Simulation summary

LiNd3SiS7 (space group P63) by r2SCAN (remark: 4f levels left out) -> E$_{hull}$ 0.0 meV per atom, ρ$_{calc}$ 4.45 g/cm3